First-principles data

Within r2SCAN, monoclinic Ag1 O8 P3 in C2/m, No. 12 is found to have a volume of 11.8 Å³ per atom.